PbCd3Se3Te (Pmm2), +3% biaxial strain in the (010) plane, other dimensions held
functional: PBEsol
remark: without LO-TO splitting
highest phonon wavenumber at q = 0 (without LO–TO splitting): 161 cm-1

Rh4Ni (Immm)
functional: HSE06
remark: without LO-TO splitting
highest phonon wavenumber at q = 0 (without LO–TO splitting): 237 cm-1

Lu2Si2S7 (C2/m, no. 12)
functional: PBEsol
remark: without LO-TO splitting
highest phonon wavenumber at q = 0 (without LO–TO splitting): 527 cm-1

ordered Ge0.7Si0.3 (R3m, no. 160)
functional: r2SCAN
remark: without LO-TO splitting
highest phonon wavenumber at q = 0 (without LO–TO splitting): 473 cm-1

LaAgMo2O8 (lanthanum silver molybdenum oxide) (I-4, no. 82), (001) in-plane biaxial strain of -1.5%
functional: r2SCAN
remark: without LO-TO splitting
highest phonon wavenumber at q = 0 (without LO–TO splitting): 894 cm-1

GaSc2Al3N6 (gallium scandium aluminum nitride) (P3m1, no. 156)
functional: PBEsol
remark: without LO-TO splitting
highest phonon wavenumber at q = 0 (without LO–TO splitting): 758 cm-1

SrAuBi (P-6m2)
functional: r2SCAN
remark: without LO-TO splitting
highest phonon wavenumber at q = 0 (without LO–TO splitting): 127 cm-1

Ta-Ni compound TaNi2 (Fd-3m, no. 227)
functional: HSEsol
remark: without LO-TO splitting
highest phonon wavenumber at q = 0 (without LO–TO splitting): 411 cm-1

Zn2CdGe3As6 (C2, no. 5)
functional: SevenNet-0 (machine-learned potential)
remark: without LO-TO splitting
highest phonon wavenumber at q = 0 (without LO–TO splitting): 245 cm-1

3R-NbSe2 (R3m, no. 160), (0001) in-plane biaxial strain of -1%
functional: r2SCAN+D3(BJ)
remark: without LO-TO splitting
highest phonon wavenumber at q = 0 (without LO–TO splitting): 290 cm-1

AgCuGa2O4 (silver copper gallium oxide) (P-6m2, no. 187), at 1.5 GPa
functional: PBEsol
remark: without LO-TO splitting
highest phonon wavenumber at q = 0 (without LO–TO splitting): 734 cm-1

RbLiMoO4 (rubidium lithium molybdenum oxide) (I-4, no. 82)
functional: r2SCAN+D3(BJ)-ATM
remark: without LO-TO splitting
highest phonon wavenumber at q = 0 (without LO–TO splitting): 932 cm-1